Calculated properties

[r²SCAN+U] Cu3ZnCo4O12 in Im-3: average volume per atom = 8.7 Å³ per atom